Relaxed structures from a DFT study of an adlayer of NiCp on Al-terminated Ni2Al3(10-11)

They can include metastable forms and reference structures, such as a clean host or a free molecule. Learned potentials proposed many of the starting structures, and made any amorphous part.

A slab (Al96C45H45Ni57), relaxed in rev-vdW-DF2 with the first 80 atoms held:
243
Lattice="14.4624 0 0 -5.5086 13.3723 0 0 0 27.5" pbc="T T F"
Al 3.022 0.398 6
Al 11.372 2.069 6
Al 5.26 3.741 6
Al -0.852 5.412 6
Al 7.498 7.084 6
Al 1.386 8.755 6
Al 9.737 10.427 6
Al 3.625 12.099 6
Al 5.679 1.039 6.107
Al 8.526 1.554 6.054
Al -0.432 2.711 6.107
Al 2.414 3.226 6.054
Al 7.918 4.382 6.107
Al 10.764 4.897 6.054
Al 1.806 6.054 6.107
Al 4.652 6.569 6.054
Al 10.156 7.725 6.107
Al -1.46 8.24 6.054
Al 4.044 9.397 6.107
Al 6.891 9.912 6.054
Al -2.068 11.068 6.107
Al 0.779 11.583 6.054
Al 6.283 12.74 6.107
Al -5.333 13.255 6.054
Ni 1.365 1.507 7.418
Ni 9.716 3.178 7.418
Ni 3.604 4.85 7.418
Ni -2.508 6.521 7.418
Ni 5.842 8.193 7.418
Ni -0.27 9.864 7.418
Ni 8.081 11.536 7.418
Ni 1.969 13.207 7.418
Ni 10.133 0.478 7.528
Ni 4.022 2.149 7.528
Ni 12.372 3.821 7.528
Ni 6.26 5.492 7.528
Ni 0.148 7.164 7.528
Ni 8.498 8.835 7.528
Ni 2.386 10.507 7.528
Ni -3.725 12.178 7.528
Al 5.819 0.945 8.839
Al -0.292 2.617 8.839
Al 8.058 4.288 8.839
Al 1.946 5.96 8.839
Al 10.296 7.631 8.839
Al 4.184 9.303 8.839
Al -1.928 10.974 8.839
Al 6.423 12.646 8.839
Al 2.973 0.43 8.892
Al 8.477 1.587 8.946
Al 11.324 2.102 8.892
Al 2.365 3.258 8.946
Al 5.212 3.773 8.892
Al 10.716 4.929 8.946
Al -0.9 5.445 8.892
Al 4.604 6.601 8.946
Al 7.45 7.116 8.892
Al -1.508 8.273 8.946
Al 1.338 8.788 8.892
Al 6.843 9.944 8.946
Al 9.689 10.459 8.892
Al 0.73 11.616 8.946
Al 3.577 12.131 8.892
Al -5.381 13.287 8.946
Ni 10.275 0.383 10.257
Ni 4.163 2.054 10.257
Ni 12.514 3.726 10.257
Ni 6.402 5.397 10.257
Ni 0.29 7.069 10.257
Ni 8.64 8.74 10.257
Ni 2.529 10.412 10.257
Ni -3.583 12.083 10.257
Ni 12.932 1.025 10.366
Ni 6.82 2.696 10.366
Ni 0.708 4.368 10.366
Ni 9.058 6.04 10.366
Ni 2.946 7.711 10.366
Ni -3.166 9.383 10.366
Ni 5.185 11.054 10.366
Ni -0.927 12.726 10.366
Al 10.851 4.832 11.648
Al -5.258 13.204 11.649
Al 5.791 0.952 11.736
Al 8.611 1.471 11.659
Al -0.352 2.657 11.746
Al 2.526 3.157 11.696
Al 8.05 4.288 11.683
Al -0.956 5.476 11.736
Al 1.919 5.981 11.701
Al 4.75 6.511 11.662
Al 10.247 7.665 11.731
Al -1.36 8.181 11.667
Al 4.161 9.326 11.703
Al 6.977 9.852 11.687
Al -1.939 10.98 11.696
Al 0.887 11.531 11.659
Al 6.383 12.673 11.722
Al 2.923 0.456 11.756
Al 11.276 2.114 11.809
Al 5.199 3.795 11.815
Al 7.413 7.133 11.835
Al 1.315 8.827 11.793
Al 9.643 10.496 11.77
Al 3.558 12.14 11.877
Ni 13.085 0.929 13.132
Ni 0.869 4.279 13.115
Ni 3.098 7.596 13.127
Ni -3.014 9.263 13.133
Ni 1.276 1.585 13.206
Ni 7.001 2.555 13.18
Ni 9.627 3.251 13.22
Ni 3.526 4.899 13.191
Ni 9.223 5.938 13.151
Ni -2.591 6.578 13.199
Ni -0.346 9.914 13.202
Ni 5.339 10.973 13.186
Ni -0.736 12.577 13.204
Ni 5.731 8.269 13.254
Ni 7.966 11.622 13.264
Ni 1.895 13.254 13.266
Al 3.083 0.449 14.424
Al 7.837 4.435 14.398
Al -0.836 5.419 14.409
Al 3.966 9.424 14.432
Al 9.673 10.4 14.438
Al -2.15 11.093 14.431
Al -5.096 13.108 14.424
Al 8.773 1.431 14.47
Al 5.243 3.666 14.548
Al 10.921 4.803 14.469
Al 1.848 6.027 14.489
Al 4.897 6.41 14.453
Al 10.121 7.707 14.537
Al -1.332 8.141 14.527
Al 1.35 8.714 14.528
Al 7.01 9.832 14.546
Al 1.049 11.386 14.477
Al 6.218 12.845 14.501
Al 5.697 1.005 14.552
Al 11.462 2.179 14.552
Al -0.371 2.703 14.595
Al 2.497 3.179 14.606
Al 7.497 7.115 14.619
Al 3.65 12.137 14.743
Ni 1.404 1.394 15.902
Ni 4.103 2.014 15.947
Ni 3.624 4.906 15.925
Ni -3.092 9.33 15.853
Ni 12.53 4.003 15.976
Ni 6.413 5.335 16.046
Ni 8.561 8.882 15.973
Ni 10.306 0.658 16.134
Ni 2.534 10.3 16.117
H 5.875 9.959 16.289
H 6.72 0.948 16.392
H 4.112 7.665 16.602
H 8.951 5.585 16.657
H 13.255 0.741 16.814
C 5.683 0.867 16.797
H 11.29 6.144 16.813
H 1.571 6.807 16.792
C 6.868 9.974 16.79
H 9.631 3.297 16.862
H -0.528 10.005 16.851
H -0.03 12.005 16.882
C 2.459 6.225 17.04
C 3.81 6.709 17.011
H 7.144 12.181 17.047
H 7.539 3.298 17.069
H -0.486 5.898 17.074
H -4.874 12.166 17.077
C -0.188 0.874 17.156
C -1.536 9.773 17.176
C 9.942 2.357 17.298
H -2.536 11.758 17.252
C -4.713 13.22 17.279
H 12.186 2.582 17.368
C 8.161 5.443 17.398
C 11.787 5.381 17.417
C -2.608 10.69 17.387
C -0.146 12.954 17.396
C 11.293 1.966 17.517
H -1.412 7.56 17.515
C -2.009 8.463 17.481
C 7.214 11.192 17.488
H 4.72 11.524 17.524
C 0.392 2.106 17.598
C -1.235 5.299 17.596
H 6.767 7.873 17.609
H -0.126 3.052 17.675
C 7.497 4.193 17.685
C 4.642 5.8 17.732
C 7.105 8.896 17.739
C 3.794 10.986 17.679
C 1.983 0.451 17.779
C 5.347 1.855 17.823
H 5.628 2.897 17.762
C 2.472 4.985 17.754
C -3.749 9.947 17.828
C 2.488 11.543 17.824
H 2.218 12.588 17.779
C 9.105 1.371 17.895
C -3.376 8.571 17.883
H 4.548 8.92 17.935
C 3.695 9.583 17.865
H 8.023 1.417 17.987
C 1.736 1.834 17.983
H 1.593 4.39 17.964
H -2.592 13.344 18.035
H 5.653 5.995 18.099
C 2.329 9.263 18.107
H 9.758 10.352 18.148
C 1.593 10.475 18.099
C 3.798 4.725 18.166
H 10.472 7.75 18.24
C 11.285 0.745 18.255
H 2.447 2.52 18.424
H 1.93 8.285 18.352
H 0.548 10.573 18.361
C 9.945 0.406 18.51
H 12.153 0.224 18.645
C 11.195 4.837 18.602
C 8.137 6.198 18.613
C -0.578 13.15 18.693
H 4.126 3.883 18.765
H 10.129 4.742 18.791
H 8.592 7.17 18.751
C 7.621 10.877 18.775
C -1.011 4.729 18.883
C 7.553 9.464 18.937
C 4.919 1.18 18.963
C 7.094 4.22 19.041
H 4.108 12.945 19.119
H -0.04 4.562 19.347
H -0.905 12.372 19.385
C 12.211 4.444 19.479
H 7.983 11.582 19.524
H 6.586 3.42 19.575
C 7.48 5.458 19.596
H 7.815 8.92 19.844
H 4.615 1.636 19.907
H 12.064 3.972 20.449
H 7.294 5.779 20.621

A slab (Al96C45H45Ni57), relaxed in rev-vdW-DF2 with the first 80 atoms held:
243
Lattice="14.4624 0 0 -5.5086 13.3723 0 0 0 27.5" pbc="T T F"
Al 3.022 0.398 6
Al 11.372 2.069 6
Al 5.26 3.741 6
Al -0.852 5.412 6
Al 7.498 7.084 6
Al 1.386 8.755 6
Al 9.737 10.427 6
Al 3.625 12.099 6
Al 5.679 1.039 6.107
Al 8.526 1.554 6.054
Al -0.432 2.711 6.107
Al 2.414 3.226 6.054
Al 7.918 4.382 6.107
Al 10.764 4.897 6.054
Al 1.806 6.054 6.107
Al 4.652 6.569 6.054
Al 10.156 7.725 6.107
Al -1.46 8.24 6.054
Al 4.044 9.397 6.107
Al 6.891 9.912 6.054
Al -2.068 11.068 6.107
Al 0.779 11.583 6.054
Al 6.283 12.74 6.107
Al -5.333 13.255 6.054
Ni 1.365 1.507 7.418
Ni 9.716 3.178 7.418
Ni 3.604 4.85 7.418
Ni -2.508 6.521 7.418
Ni 5.842 8.193 7.418
Ni -0.27 9.864 7.418
Ni 8.081 11.536 7.418
Ni 1.969 13.207 7.418
Ni 10.133 0.478 7.528
Ni 4.022 2.149 7.528
Ni 12.372 3.821 7.528
Ni 6.26 5.492 7.528
Ni 0.148 7.164 7.528
Ni 8.498 8.835 7.528
Ni 2.386 10.507 7.528
Ni -3.725 12.178 7.528
Al 5.819 0.945 8.839
Al -0.292 2.617 8.839
Al 8.058 4.288 8.839
Al 1.946 5.96 8.839
Al 10.296 7.631 8.839
Al 4.184 9.303 8.839
Al -1.928 10.974 8.839
Al 6.423 12.646 8.839
Al 2.973 0.43 8.892
Al 8.477 1.587 8.946
Al 11.324 2.102 8.892
Al 2.365 3.258 8.946
Al 5.212 3.773 8.892
Al 10.716 4.929 8.946
Al -0.9 5.445 8.892
Al 4.604 6.601 8.946
Al 7.45 7.116 8.892
Al -1.508 8.273 8.946
Al 1.338 8.788 8.892
Al 6.843 9.944 8.946
Al 9.689 10.459 8.892
Al 0.73 11.616 8.946
Al 3.577 12.131 8.892
Al -5.381 13.287 8.946
Ni 10.275 0.383 10.257
Ni 4.163 2.054 10.257
Ni 12.514 3.726 10.257
Ni 6.402 5.397 10.257
Ni 0.29 7.069 10.257
Ni 8.64 8.74 10.257
Ni 2.529 10.412 10.257
Ni -3.583 12.083 10.257
Ni 12.932 1.025 10.366
Ni 6.82 2.696 10.366
Ni 0.708 4.368 10.366
Ni 9.058 6.04 10.366
Ni 2.946 7.711 10.366
Ni -3.166 9.383 10.366
Ni 5.185 11.054 10.366
Ni -0.927 12.726 10.366
Al 6.962 9.839 11.644
Al -5.252 13.226 11.65
Al 2.913 0.464 11.743
Al 8.616 1.481 11.653
Al 2.529 3.171 11.703
Al 8.031 4.304 11.738
Al 10.839 4.831 11.664
Al -0.96 5.476 11.74
Al 1.907 5.983 11.736
Al 4.745 6.49 11.659
Al 10.231 7.647 11.731
Al -1.371 8.18 11.654
Al 4.163 9.309 11.696
Al 9.621 10.499 11.746
Al -1.954 11.006 11.704
Al 0.886 11.545 11.659
Al 6.398 12.668 11.696
Al 5.78 0.969 11.759
Al -0.354 2.671 11.771
Al 5.2 3.788 11.805
Al 7.424 7.129 11.846
Al 1.307 8.835 11.751
Al 11.284 2.117 11.853
Al 3.562 12.142 11.874
Ni 13.08 0.954 13.135
Ni 0.87 4.275 13.134
Ni 3.11 7.585 13.133
Ni -3.05 9.288 13.062
Ni 1.291 1.608 13.231
Ni 7.031 2.555 13.193
Ni 3.548 4.89 13.186
Ni 9.216 5.919 13.22
Ni -2.595 6.596 13.202
Ni 5.729 8.221 13.244
Ni -0.356 9.918 13.175
Ni 5.341 10.943 13.155
Ni 7.983 11.625 13.227
Ni -0.746 12.584 13.222
Ni 1.894 13.252 13.238
Ni 9.64 3.251 13.252
Al 3.123 0.505 14.386
Al 8.848 1.361 14.441
Al -0.782 5.492 14.404
Al 1.295 8.637 14.427
Al 3.981 9.404 14.43
Al 7.045 9.77 14.401
Al 9.715 10.46 14.425
Al 6.233 12.801 14.424
Al -5.158 13.169 14.426
Al 5.253 3.639 14.518
Al 10.977 4.799 14.481
Al 4.904 6.399 14.503
Al 10.12 7.729 14.535
Al -1.417 8.226 14.496
Al -2.094 11.052 14.491
Al 1.01 11.393 14.476
Al 5.775 0.977 14.617
Al 7.891 4.361 14.569
Al 1.922 5.982 14.581
Al 7.495 7.063 14.638
Al 11.471 2.168 14.674
Al -0.347 2.698 14.696
Al 2.491 3.218 14.683
Al 3.604 12.05 14.727
Ni -3.112 9.338 15.831
Ni 1.426 1.346 15.913
Ni 3.719 4.926 15.896
Ni 4.142 2.021 15.973
Ni 8.566 8.933 15.999
Ni 2.412 10.192 16.023
Ni 10.349 0.378 16.053
Ni 12.614 4.081 16.052
Ni 6.394 5.183 16.171
H 7.007 1.586 16.34
H 8.935 3.961 16.347
H -0.546 6.628 16.612
H 3.121 7.613 16.648
H 5.989 10.243 16.631
H 8.278 11.677 16.6
C 6.091 1.148 16.786
H 11.236 6.476 16.929
H 0.547 8.11 16.916
H -3.966 11.99 16.905
C 8.207 4.454 17.045
C -1.094 5.795 17.042
C 6.966 9.905 16.987
H 1.229 12.377 17.003
H 9.089 6.538 17.053
H 4.746 7.14 17.145
C 2.728 8.482 17.148
H -1.196 8.641 17.115
C 8.149 10.71 17.071
C 11.952 5.716 17.23
C 1.34 8.783 17.215
H -1.415 11.313 17.223
C -3.96 13.029 17.212
C 2.737 0.413 17.439
H 12.449 1.738 17.438
C 0.722 13.232 17.44
H -1.769 13.369 17.435
C 0.428 0.471 17.544
C 4.572 6.132 17.509
H 13.858 0.164 17.573
C 11.581 1.115 17.61
C 8.731 5.693 17.633
C -2.04 9.162 17.573
H 5.376 3.095 17.697
H 0.575 4.48 17.71
C -0.494 4.677 17.69
H 2.319 6.096 17.716
C 7.24 8.68 17.692
H 6.892 12.393 17.707
C 6.051 13.07 17.7
C 10.245 1.58 17.784
C 5.408 2.006 17.756
H 9.923 2.61 17.793
C 3.262 5.564 17.825
C 3.441 9.516 17.818
C 9.128 10.003 17.812
C 0.922 1.748 17.935
C 2.342 1.71 17.892
H 6.543 7.867 17.861
C 1.194 10.019 17.903
C -1.907 10.586 17.868
C 4.713 12.661 17.907
C 9.4 0.45 17.975
C 11.691 4.566 18.024
H 4.511 9.531 18.005
H 4.407 11.636 18.015
H 10.106 10.369 18.104
H 8.331 0.463 18.159
H 2.992 2.509 18.221
H 7.588 2.572 18.163
C 7.935 3.594 18.208
C 8.562 8.758 18.194
H 0.252 10.489 18.163
H 0.335 2.569 18.305
C -1.535 3.937 18.312
C 2.479 10.462 18.28
H 10.72 4.277 18.408
C 5.532 5.51 18.369
H 6.535 5.881 18.56
C 0.172 13.312 18.71
H 9.079 8.014 18.781
C -2.593 8.57 18.783
C 5.202 1.265 18.919
H 13.034 3.059 18.942
C 3.478 4.668 18.927
H -2.765 7.508 18.943
H 2.666 11.356 18.866
C 8.715 5.582 19.008
C -2.402 10.826 19.139
C 4.826 4.636 19.245
C 8.236 4.276 19.36
H 0.096 12.497 19.429
H 2.683 4.151 19.464
H -2.478 11.798 19.626
H 9.025 6.333 19.733
C -2.804 9.572 19.708
H 4.729 1.625 19.832
H 5.29 4.048 20.035
H 8.106 3.9 20.375
H -3.22 9.443 20.708

A slab (Al96C45H45Ni57), relaxed in rev-vdW-DF2 with the first 80 atoms held:
243
Lattice="14.4624 0 0 -5.5086 13.3723 0 0 0 27.5" pbc="T T F"
Al 3.022 0.398 6
Al 11.372 2.069 6
Al 5.26 3.741 6
Al -0.852 5.412 6
Al 7.498 7.084 6
Al 1.386 8.755 6
Al 9.737 10.427 6
Al 3.625 12.099 6
Al 5.679 1.039 6.107
Al 8.526 1.554 6.054
Al -0.432 2.711 6.107
Al 2.414 3.226 6.054
Al 7.918 4.382 6.107
Al 10.764 4.897 6.054
Al 1.806 6.054 6.107
Al 4.652 6.569 6.054
Al 10.156 7.725 6.107
Al -1.46 8.24 6.054
Al 4.044 9.397 6.107
Al 6.891 9.912 6.054
Al -2.068 11.068 6.107
Al 0.779 11.583 6.054
Al 6.283 12.74 6.107
Al -5.333 13.255 6.054
Ni 1.365 1.507 7.418
Ni 9.716 3.178 7.418
Ni 3.604 4.85 7.418
Ni -2.508 6.521 7.418
Ni 5.842 8.193 7.418
Ni -0.27 9.864 7.418
Ni 8.081 11.536 7.418
Ni 1.969 13.207 7.418
Ni 10.133 0.478 7.528
Ni 4.022 2.149 7.528
Ni 12.372 3.821 7.528
Ni 6.26 5.492 7.528
Ni 0.148 7.164 7.528
Ni 8.498 8.835 7.528
Ni 2.386 10.507 7.528
Ni -3.725 12.178 7.528
Al 5.819 0.945 8.839
Al -0.292 2.617 8.839
Al 8.058 4.288 8.839
Al 1.946 5.96 8.839
Al 10.296 7.631 8.839
Al 4.184 9.303 8.839
Al -1.928 10.974 8.839
Al 6.423 12.646 8.839
Al 2.973 0.43 8.892
Al 8.477 1.587 8.946
Al 11.324 2.102 8.892
Al 2.365 3.258 8.946
Al 5.212 3.773 8.892
Al 10.716 4.929 8.946
Al -0.9 5.445 8.892
Al 4.604 6.601 8.946
Al 7.45 7.116 8.892
Al -1.508 8.273 8.946
Al 1.338 8.788 8.892
Al 6.843 9.944 8.946
Al 9.689 10.459 8.892
Al 0.73 11.616 8.946
Al 3.577 12.131 8.892
Al -5.381 13.287 8.946
Ni 10.275 0.383 10.257
Ni 4.163 2.054 10.257
Ni 12.514 3.726 10.257
Ni 6.402 5.397 10.257
Ni 0.29 7.069 10.257
Ni 8.64 8.74 10.257
Ni 2.529 10.412 10.257
Ni -3.583 12.083 10.257
Ni 12.932 1.025 10.366
Ni 6.82 2.696 10.366
Ni 0.708 4.368 10.366
Ni 9.058 6.04 10.366
Ni 2.946 7.711 10.366
Ni -3.166 9.383 10.366
Ni 5.185 11.054 10.366
Ni -0.927 12.726 10.366
Al 10.85 4.837 11.646
Al -5.252 13.206 11.645
Al 8.611 1.467 11.664
Al -0.342 2.652 11.745
Al 2.528 3.152 11.698
Al 8.06 4.285 11.67
Al -0.958 5.479 11.734
Al 1.925 5.973 11.696
Al 4.748 6.501 11.652
Al 10.246 7.67 11.743
Al -1.364 8.185 11.675
Al 4.166 9.324 11.691
Al 6.986 9.854 11.687
Al -1.95 10.986 11.714
Al 0.878 11.531 11.668
Al 6.387 12.67 11.719
Al 2.935 0.452 11.789
Al 5.78 0.953 11.753
Al 11.277 2.115 11.81
Al 5.201 3.788 11.829
Al 7.412 7.133 11.825
Al 1.307 8.83 11.788
Al 9.647 10.494 11.783
Al 3.556 12.138 11.878
Ni 13.087 0.92 13.12
Ni 0.869 4.281 13.107
Ni 9.228 5.947 13.148
Ni 3.101 7.596 13.1
Ni -3.025 9.271 13.138
Ni 1.293 1.586 13.221
Ni 7.002 2.562 13.169
Ni 9.614 3.242 13.223
Ni 3.523 4.883 13.198
Ni -2.585 6.585 13.216
Ni 5.737 8.274 13.236
Ni -0.362 9.919 13.217
Ni 5.345 10.97 13.167
Ni -0.75 12.573 13.231
Ni 7.97 11.616 13.268
Ni 1.892 13.252 13.284
Al 7.821 4.453 14.367
Al 10.925 4.79 14.444
Al -0.818 5.439 14.408
Al 4.904 6.416 14.415
Al 3.968 9.419 14.406
Al -5.076 13.096 14.406
Al 3.115 0.47 14.496
Al 8.755 1.427 14.496
Al 11.454 2.161 14.55
Al 1.849 6.036 14.479
Al 1.346 8.698 14.506
Al 9.665 10.378 14.462
Al -2.167 11.08 14.487
Al 1.028 11.388 14.491
Al 6.224 12.832 14.5
Al 5.714 1.018 14.569
Al -0.382 2.704 14.572
Al 2.515 3.168 14.639
Al 5.235 3.63 14.584
Al 7.5 7.121 14.603
Al 10.139 7.705 14.577
Al -1.368 8.181 14.556
Al 6.99 9.839 14.562
Al 3.659 12.122 14.726
Ni 1.349 1.426 15.879
Ni 12.536 3.999 15.924
Ni 3.626 4.945 15.873
Ni 6.392 5.336 16.005
Ni 8.529 8.86 15.993
Ni -3.137 9.342 15.97
Ni 10.302 0.624 16.131
Ni 4.141 1.978 16.07
Ni 2.525 10.293 16.053
H 5.795 9.927 16.33
H 8.972 5.263 16.512
H 3.913 7.719 16.598
H 13.15 0.823 16.732
H 10.975 6.033 16.743
H 9.587 3.254 16.846
H -0.826 6.29 16.754
C 6.796 9.924 16.81
H 9.378 12.181 16.831
H 1.473 6.62 16.934
H 7.355 3.135 16.987
C 3.725 6.733 17.007
H -0.477 8.966 17.037
C -0.29 0.903 17.084
C 2.429 6.132 17.121
H -1.52 11.499 17.067
H 7.114 12.122 17.104
H 0.267 12.939 17.076
C -4.853 13.208 17.1
C 8.15 5.232 17.233
C 9.896 2.317 17.285
C 11.644 5.358 17.285
C -1.368 5.506 17.294
C -1.502 9.237 17.281
C -2.057 10.572 17.262
H 12.131 2.555 17.388
C 11.246 1.934 17.537
H 5.734 2.212 17.544
C 7.203 11.121 17.514
C 0.338 2.062 17.631
C 7.387 4.051 17.574
C 4.692 5.859 17.594
H 6.699 7.808 17.593
H 2.227 12.651 17.581
C 1.877 0.334 17.655
C 2.61 4.851 17.733
C 7.061 8.821 17.724
C 3.667 10.933 17.742
H 4.648 11.39 17.689
C 2.401 11.591 17.678
H -0.138 3.022 17.799
C -2.479 8.371 17.845
C -3.371 10.483 17.818
C 1.39 10.601 17.816
C 5.322 0.06 17.936
H 7.965 1.341 17.899
C 9.052 1.318 17.85
H 5.708 6.121 17.912
C 3.433 9.553 17.947
H 0.33 10.788 17.865
H -2.717 13.16 17.867
C 5.054 1.481 18.002
C 1.67 1.701 17.986
H 1.813 4.157 17.96
C 3.988 4.683 18.007
C 2.025 9.335 17.968
H -4.038 11.299 18.046
H -2.345 7.324 18.068
H 4.215 8.829 18.143
H 1.526 8.391 18.17
C -3.632 9.133 18.155
C 11.23 0.708 18.265
C 8.206 6.037 18.419
C 9.885 0.358 18.483
H 2.403 2.307 18.498
H 4.456 3.836 18.478
C 11.277 4.789 18.544
H 8.756 6.967 18.501
C -0.916 5.023 18.561
H 9.931 8.767 18.636
H 12.094 0.189 18.668
C 7.691 10.769 18.764
C 7.014 4.159 18.931
H 10.262 4.559 18.86
H 0.115 5.037 18.912
C 7.589 9.356 18.905
C -0.616 12.833 19.116
H 4.036 12.9 19.089
C 4.512 1.7 19.328
C 12.438 4.583 19.303
C 7.502 5.388 19.434
H -0.596 11.776 19.371
H 6.462 3.412 19.499
H 8.112 11.45 19.504
H 4.262 2.648 19.799
H 7.875 8.784 19.787
C 4.398 0.482 19.976
H 12.474 4.132 20.294
H 7.356 5.758 20.448
H 4.012 0.329 20.983

A slab (Al96C45H45Ni57), relaxed in rev-vdW-DF2 with the first 80 atoms held:
243
Lattice="14.4624 0 0 -5.5086 13.3723 0 0 0 27.5" pbc="T T F"
Al 3.022 0.398 6
Al 11.372 2.069 6
Al 5.26 3.741 6
Al -0.852 5.412 6
Al 7.498 7.084 6
Al 1.386 8.755 6
Al 9.737 10.427 6
Al 3.625 12.099 6
Al 5.679 1.039 6.107
Al 8.526 1.554 6.054
Al -0.432 2.711 6.107
Al 2.414 3.226 6.054
Al 7.918 4.382 6.107
Al 10.764 4.897 6.054
Al 1.806 6.054 6.107
Al 4.652 6.569 6.054
Al 10.156 7.725 6.107
Al -1.46 8.24 6.054
Al 4.044 9.397 6.107
Al 6.891 9.912 6.054
Al -2.068 11.068 6.107
Al 0.779 11.583 6.054
Al 6.283 12.74 6.107
Al -5.333 13.255 6.054
Ni 1.365 1.507 7.418
Ni 9.716 3.178 7.418
Ni 3.604 4.85 7.418
Ni -2.508 6.521 7.418
Ni 5.842 8.193 7.418
Ni -0.27 9.864 7.418
Ni 8.081 11.536 7.418
Ni 1.969 13.207 7.418
Ni 10.133 0.478 7.528
Ni 4.022 2.149 7.528
Ni 12.372 3.821 7.528
Ni 6.26 5.492 7.528
Ni 0.148 7.164 7.528
Ni 8.498 8.835 7.528
Ni 2.386 10.507 7.528
Ni -3.725 12.178 7.528
Al 5.819 0.945 8.839
Al -0.292 2.617 8.839
Al 8.058 4.288 8.839
Al 1.946 5.96 8.839
Al 10.296 7.631 8.839
Al 4.184 9.303 8.839
Al -1.928 10.974 8.839
Al 6.423 12.646 8.839
Al 2.973 0.43 8.892
Al 8.477 1.587 8.946
Al 11.324 2.102 8.892
Al 2.365 3.258 8.946
Al 5.212 3.773 8.892
Al 10.716 4.929 8.946
Al -0.9 5.445 8.892
Al 4.604 6.601 8.946
Al 7.45 7.116 8.892
Al -1.508 8.273 8.946
Al 1.338 8.788 8.892
Al 6.843 9.944 8.946
Al 9.689 10.459 8.892
Al 0.73 11.616 8.946
Al 3.577 12.131 8.892
Al -5.381 13.287 8.946
Ni 10.275 0.383 10.257
Ni 4.163 2.054 10.257
Ni 12.514 3.726 10.257
Ni 6.402 5.397 10.257
Ni 0.29 7.069 10.257
Ni 8.64 8.74 10.257
Ni 2.529 10.412 10.257
Ni -3.583 12.083 10.257
Ni 12.932 1.025 10.366
Ni 6.82 2.696 10.366
Ni 0.708 4.368 10.366
Ni 9.058 6.04 10.366
Ni 2.946 7.711 10.366
Ni -3.166 9.383 10.366
Ni 5.185 11.054 10.366
Ni -0.927 12.726 10.366
Al 6.966 9.843 11.64
Al 2.914 0.461 11.744
Al 8.613 1.476 11.661
Al 2.523 3.166 11.693
Al 8.03 4.303 11.742
Al 10.835 4.831 11.666
Al -0.963 5.479 11.736
Al 1.911 5.98 11.723
Al 4.749 6.49 11.66
Al 10.233 7.648 11.73
Al -1.364 8.184 11.655
Al 4.166 9.31 11.689
Al 9.623 10.499 11.743
Al -1.944 11.004 11.7
Al 0.89 11.543 11.668
Al 6.393 12.67 11.702
Al -5.255 13.224 11.65
Al 5.781 0.968 11.767
Al 11.278 2.117 11.846
Al -0.361 2.669 11.768
Al 5.196 3.787 11.792
Al 7.425 7.13 11.844
Al 1.312 8.832 11.767
Al 3.564 12.138 11.885
Ni 13.073 0.952 13.141
Ni 0.86 4.275 13.123
Ni 3.11 7.585 13.122
Ni -3.042 9.29 13.056
Ni 1.283 1.603 13.222
Ni 7.031 2.558 13.2
Ni 3.544 4.883 13.171
Ni 9.209 5.922 13.224
Ni -2.592 6.604 13.2
Ni 5.736 8.228 13.228
Ni -0.35 9.921 13.187
Ni 5.348 10.937 13.157
Ni 7.984 11.627 13.225
Ni -0.735 12.584 13.236
Ni 9.632 3.241 13.261
Ni 1.893 13.246 13.259
Al 3.118 0.498 14.389
Al -0.789 5.494 14.397
Al 3.995 9.389 14.42
Al 7.065 9.767 14.4
Al 9.725 10.474 14.414
Al 6.238 12.784 14.442
Al -5.159 13.173 14.431
Al 8.845 1.346 14.462
Al 5.248 3.641 14.499
Al 10.967 4.804 14.471
Al 1.915 5.982 14.546
Al 4.868 6.417 14.5
Al 10.126 7.738 14.53
Al -1.409 8.229 14.506
Al 1.309 8.632 14.461
Al -2.104 11.065 14.475
Al 1.031 11.373 14.499
Al 5.769 0.987 14.63
Al 2.483 3.195 14.643
Al 7.883 4.367 14.583
Al 7.485 7.082 14.638
Al 11.465 2.167 14.66
Al -0.353 2.703 14.69
Al 3.624 12.04 14.746
Ni -3.085 9.354 15.823
Ni 1.423 1.358 15.914
Ni 3.693 4.849 15.854
Ni 4.125 2.022 15.982
Ni 12.597 4.098 16.038
Ni 8.611 8.959 16
Ni 2.474 10.165 16.039
Ni 10.359 0.352 16.085
Ni 6.357 5.276 16.123
H 6.967 1.726 16.326
H 8.952 4.058 16.306
H -0.559 6.652 16.596
H 8.379 11.71 16.633
H 6.124 10.272 16.745
C 6.082 1.266 16.808
H 11.215 6.513 16.921
H 3.929 7.849 16.885
H -0.882 8.669 16.9
H -3.856 12.023 16.904
C 8.164 4.475 16.993
C -1.114 5.814 17.01
H 8.92 6.602 17.043
H -1.137 11.317 16.959
H 1.286 12.504 16.997
H 1.219 7.705 17.086
C 7.102 9.938 17.092
C 8.287 10.737 17.101
H 12.58 1.689 17.236
C 11.932 5.751 17.215
C 3.267 8.629 17.24
C -3.878 13.058 17.219
H 2.771 6.24 17.325
C 1.836 8.571 17.312
C -1.748 9.163 17.363
H 3.81 0.069 17.469
C 2.801 0.472 17.452
C 11.682 1.147 17.508
H 10.12 2.754 17.522
H 5.418 6.68 17.482
C 0.772 13.349 17.452
H 13.93 0.122 17.606
C 0.489 0.464 17.561
H 0.541 4.469 17.646
C -0.524 4.685 17.649
C 8.59 5.739 17.609
C -1.665 10.605 17.596
C 10.38 1.717 17.659
C 5.411 2.107 17.809
H 5.343 3.196 17.768
C 3.481 5.526 17.751
C 7.405 8.718 17.79
C 3.679 9.86 17.815
C 9.313 10.021 17.775
C 6.075 13.13 17.806
C 0.948 1.755 17.95
C 2.369 1.756 17.91
C 1.385 9.781 17.917
H 6.875 12.405 17.867
C 11.666 4.612 18.02
C 4.901 5.834 17.951
H 6.716 7.912 18.015
H 4.71 10.15 17.967
H -4.159 10.382 18.026
C 9.488 0.68 18.051
H 7.7 2.532 18.067
C 7.982 3.569 18.133
C 4.731 12.857 18.148
C 8.761 8.779 18.196
H 0.361 10.039 18.158
C 2.515 10.574 18.216
H 8.432 0.766 18.28
H 0.336 2.557 18.33
H 2.994 2.57 18.254
C -1.567 3.958 18.286
H 10.695 4.346 18.422
H 4.372 11.914 18.516
C -2.251 8.602 18.61
C 5.761 0.036 18.735
H 9.314 8.029 18.745
H 2.471 11.542 18.703
H -2.391 7.545 18.817
H 12.994 3.067 18.898
C 3.073 4.778 18.9
C -2.133 10.873 18.878
C 5.256 1.349 18.967
C 8.609 5.59 18.98
H 2.056 4.452 19.111
C 5.281 5.271 19.18
C 8.257 4.236 19.298
H -2.224 11.857 19.336
H 0.219 12.584 19.449
C -2.481 9.635 19.5
H 6.264 5.344 19.625
C 4.167 4.617 19.75
H 8.858 6.351 19.719
H 4.814 1.7 19.898
H 8.173 3.82 20.302
H -2.883 9.531 20.508
H 4.164 4.092 20.704
